First-principles data

The removal of one surface atom as AuBr3(g) on Br/Au(100) with 5.9 Br atoms nm⁻² adsorbed on the originally clean surface (lateral cell area of 1.34 nm²) was studied in r²SCAN+rVV10 (remark: not checked against measurements; an upper bound), where its removal energy (at the easiest site found, with any ligands taken from the surface) equals 5.11 eV.

Within HSE06//r²SCAN+rVV10, the removal of one surface atom as AlF3(g) on AlN(10-10), with one F on each top Al and one H on each top N, after adsorbing 4.3 HF per nm² (lateral cell area of 0.93 nm²) (remark: not checked against measurements; a rebuilt layer, which a real surface needn't reach; an upper bound) is found to have a removal energy (at the easiest site found, with any ligands taken from the surface) of 2.19 eV.

Within r²SCAN+rVV10, the removal of one surface atom as SiH4(g) on rearranged form of bare C54-TiSi2(001), after adsorbing 11.5 H per nm² (lateral cell area of 1.57 nm²) (remark: not checked against measurements; a rebuilt layer, which a real surface needn't reach; an upper bound) is found to have a removal energy (at the easiest site found, with any ligands taken from the surface) of 1.62 eV.

Within r²SCAN+rVV10, the removal of one surface atom as SiI(g) on partially I-substituted Si(100)-(2×1):H (one H per dimer atom, 0.8 H nm⁻² exchanged for I) (lateral cell area of 1.18 nm²) (remark: not checked against measurements; an upper bound) is found to have a removal energy (at the easiest site found, with any ligands taken from the surface) of 6.37 eV.

The removal of one surface atom as AlO(g) on O/Al(100) with 6.3 O atoms nm⁻² adsorbed on the originally clean surface (lateral cell area of 1.27 nm²) was studied in r²SCAN+rVV10 (remark: not checked against measurements; a rebuilt layer, which a real surface needn't reach; an upper bound), where its removal energy (at the easiest site found, with any ligands taken from the surface) equals 6.71 eV.

The removal of one surface atom as PtI2(g) on I/Pt(111) with 5.0 I atoms nm⁻² adsorbed on the originally clean surface (lateral cell area of 0.80 nm²) was studied in rev-vdW-DF2//r²SCAN+rVV10 (remark: not checked against measurements; an upper bound), where its removal energy (at the easiest site found, with any ligands taken from the surface) equals 5.74 eV.

Within RPBE//r²SCAN+rVV10, the removal of one surface atom as Ru(g) on N/Ru(0001) with 11.9 N atoms nm⁻² adsorbed on the originally clean surface (lateral cell area of 0.76 nm²) (remark: not checked against measurements; a rebuilt layer, which a real surface needn't reach; an upper bound) is found to have a removal energy (at the easiest site found, with any ligands taken from the surface) of 7.19 eV.

Within rev-vdW-DF2//r²SCAN+rVV10, the removal of one surface atom as Ge(g) on clean p(2×2)-reconstructed Ge(100) surface with asymmetric (buckled) dimers after uptake of 9.4 O atoms/nm² (lateral cell area of 1.28 nm²) (remark: not checked against measurements; a rebuilt layer, which a real surface needn't reach; an upper bound) is found to have a removal energy (at the easiest site found, with any ligands taken from the surface) of 4.49 eV.

The removal of one surface atom as Ni(g) on N/Ni(100) with 1.0 N atoms nm⁻² adsorbed on the originally clean surface (lateral cell area of 0.96 nm²) was studied in r²SCAN+rVV10 (remark: not checked against measurements; an upper bound; its electronic state is in doubt), where its removal energy (at the easiest site found, with any ligands taken from the surface) equals 5.70 eV.

The removal of one surface atom as H2O(g) on rearranged OH-terminated amorphous SiO2 after adsorption of 2.8 HF/nm² (lateral cell area of 1.45 nm²) was studied in RPBE//r²SCAN+rVV10 (remark: not checked against measurements; a rebuilt layer, which a real surface needn't reach; an upper bound; one patch of a glass that a learned potential made), where its removal energy (at the easiest site found, with any ligands taken from the surface) equals 0.11 eV.

The removal of one surface atom as Ti(g) on initially bare TiN(100) after substitution of 2.8 N/nm² by O (lateral cell area of 0.71 nm²) was studied in r²SCAN+rVV10 (remark: not checked against measurements; an upper bound), where its removal energy (at the easiest site found, with any ligands taken from the surface) equals 7.24 eV.

Within HSE06//r²SCAN+rVV10, the removal of one surface atom as MgF2(g) on fluorinated MgO(111) surface (13.1 bridging F/nm²) after substitution of 6.6 O/nm² with 2 F per O (lateral cell area of 0.92 nm²) (remark: not checked against measurements; a rebuilt layer, which a real surface needn't reach; an upper bound) is found to have a removal energy (at the easiest site found, with any ligands taken from the surface) of 4.23 eV.

The removal of one surface atom as AsCl3(g) on GaAs(110) slab, initially bare, with Cl surface coverage of 11.8 atoms per square nanometre (lateral cell area of 1.35 nm²) was studied in HSE06//r²SCAN+rVV10 (remark: not checked against measurements; a rebuilt layer, which a real surface needn't reach; an upper bound), where its removal energy (at the easiest site found, with any ligands taken from the surface) equals 1.11 eV.

The removal of one surface atom as SiBr3(g) on initially bare Si0.5Ge0.5(100), with buckled dimers (p(2×2)), after adsorbing 9.8 Br per nm² (lateral cell area of 1.23 nm²) was studied in r²SCAN+rVV10 (remark: not checked against measurements; a rebuilt layer, which a real surface needn't reach; an upper bound; one random arrangement of the alloy), where its removal energy (at the easiest site found, with any ligands taken from the surface) equals 1.96 eV.

Within RPBE//r²SCAN+rVV10, the removal of one surface atom as In(g) on initially bare InP(110), after adsorbing 2.7 F per nm² (1.47 nm² cell) (remark: not checked against measurements; a rebuilt layer, which a real surface needn't reach; an upper bound) is found to have a removal energy (at the easiest site found, with any ligands taken from the surface) of 3.50 eV.

The removal of one surface atom as H2O(g) on rearranged bare monoclinic HfO2(001) after adsorption of 5.7 HF/nm² (lateral cell area of 1.05 nm²) was studied in r²SCAN+rVV10 (remark: not checked against measurements; a rebuilt layer, which a real surface needn't reach; an upper bound), where its removal energy (at the easiest site found, with any ligands taken from the surface) equals 1.76 eV.

The removal of one surface atom as NiI2(g) on NiAl(110) slab, initially bare, with I surface coverage of 4.3 atoms per square nanometre (lateral cell area of 0.92 nm²) was studied in r²SCAN+rVV10 (remark: not checked against measurements; an upper bound), where its removal energy (at the easiest site found, with any ligands taken from the surface) equals 5.32 eV.

Within HSE06//r²SCAN+rVV10, the removal of one surface atom as NH3(g) on restructured amorphous Si3N4 surface bearing NH2 and NH following uptake of 3.4 HCl per nm² (lateral cell area of 1.16 nm²) (remark: not checked against measurements; a rebuilt layer, which a real surface needn't reach; an upper bound; one patch of a glass that a learned potential made) is found to have a removal energy (at the easiest site found, with any ligands taken from the surface) of 0.49 eV.

Within HSE06//r²SCAN+rVV10, the removal of one surface atom as GaCl3(g) on slab of GaN(0001) passivated with OH on ¾ of its uppermost Ga atoms and H2O on the remaining ¼, at an added HCl coverage of 5.7 per nm² (lateral cell area of 1.05 nm²) (remark: not checked against measurements; a rebuilt layer, which a real surface needn't reach; an upper bound; the polar slab has an unscreened field; the starting surface has a lower form) is found to have a removal energy (at the easiest site found, with any ligands taken from the surface) of 2.16 eV.

The removal of one surface atom as MoCl5(g) on initially bare Mo(110), after adsorbing 14.3 Cl per nm² (0.84 nm² cell) was studied in r²SCAN+rVV10 (remark: not checked against measurements; a rebuilt layer, which a real surface needn't reach; an upper bound), where its removal energy (at the easiest site found, with any ligands taken from the surface) equals 1.34 eV.

Within rev-vdW-DF2//r²SCAN+rVV10, the removal of one surface atom as Cu(g) on N/Cu(100) with 11.8 N atoms nm⁻² adsorbed on the originally clean surface (lateral cell area of 1.01 nm²) (remark: not checked against measurements; an upper bound; the slab may be too thin) is found to have a removal energy (at the easiest site found, with any ligands taken from the surface) of 3.74 eV.

Within RPBE//r²SCAN+rVV10, the removal of one surface atom as ZnF2(g) on rearranged fluorinated wurtzite ZnO(10-10) with surface F, after 0.7 O/nm² are each replaced by 2 F (lateral cell area of 1.34 nm²) (remark: not checked against measurements; a rebuilt layer, which a real surface needn't reach; an upper bound) is found to have a removal energy (at the easiest site found, with any ligands taken from the surface) of 1.87 eV.

Within HSE06//r²SCAN+rVV10, the removal of one surface atom as InCl3(g) on hydroxylated bixbyite In2O3(111), with 3.4 bridging OH per nm², after adsorbing 4.5 HCl per nm² (1.78 nm² cell) (remark: not checked against measurements; a rebuilt layer, which a real surface needn't reach; an upper bound) is found to have a removal energy (at the easiest site found, with any ligands taken from the surface) of 2.29 eV.

Within RPBE//r²SCAN+rVV10, the removal of one surface atom as Pd(g) on H/Pd(111) with 3.8 H atoms nm⁻² adsorbed on the originally clean surface (lateral cell area of 0.79 nm²) (remark: not checked against measurements; an upper bound; its electronic state is in doubt; r2SCAN+rVV10's magnetism here may be an artefact) is found to have a removal energy (at the easiest site found, with any ligands taken from the surface) of 3.92 eV.

The removal of one surface atom as AlF3(g) on rearranged model of amorphous Al2O3 with OH termination in which fluorine replaces 3.6 OH groups per square nanometer (lateral cell area of 1.11 nm²) was studied in HSE06//r²SCAN+rVV10 (remark: not checked against measurements; a rebuilt layer, which a real surface needn't reach; an upper bound; one patch of a glass that a learned potential made), where its removal energy (at the easiest site found, with any ligands taken from the surface) equals 3.96 eV.

Within RPBE//r²SCAN+rVV10, the removal of one surface atom as Ru(g) on RuAl(110) slab, initially bare, with Br surface coverage of 8.0 atoms per square nanometre (lateral cell area of 1.00 nm²) (remark: not checked against measurements; an upper bound; r2SCAN+rVV10's magnetism here may be an artefact) is found to have a removal energy (at the easiest site found, with any ligands taken from the surface) of 6.05 eV.

Within r²SCAN+rVV10, the removal of one surface atom as CH2(g) on initially unpassivated, dimerized diamond (100) in the symmetric (2×1) structure, after adsorbing 11.9 hydrogen atoms per nm² (lateral cell area of 1.01 nm²) (remark: not checked against measurements; an upper bound; r2SCAN+rVV10's magnetism here may be an artefact) is found to have a removal energy (at the easiest site found, with any ligands taken from the surface) of 9.91 eV.

The removal of one surface atom as SO2(g) on monolayer MoS2 with 5.7 O per nm² adsorbed (lateral cell area of 1.40 nm²) was studied in rev-vdW-DF2//r²SCAN+rVV10 (remark: not checked against measurements; a rebuilt layer, which a real surface needn't reach; an upper bound), where its removal energy (at the easiest site found, with any ligands taken from the surface) equals 1.85 eV.